We ran r2SCAN on AsNpSe in P21/m and found that its Np 6d PDOS per atom integrated over occupied states is 2.1, its Np 5f PDOS per atom integrated over occupied states is 4.2, its neptunium 5f band centre (filled states only, Fermi level at zero) is -0.80 eV, its As 4s PDOS per atom integrated over occupied states is 1.6, its arsenic 4s band centre (filled states only, Fermi level at zero) is -10.89 eV and its As 4p PDOS per atom integrated over occupied states is 3.3.